{"compound": "sixfold-coordinated site on the α-AlF3 (01-12) surface", "system": "reaction Al* + F* + HI(g) → AlI* + HF(g) at a top Al atom (originally bonded to 6 F), in-plane supercell area: 1.92 nm2", "method": "RPBE//r2SCAN+rVV10", "remark": "not checked against measurements", "reaction energy of the ligand's uptake [eV]": 0.65}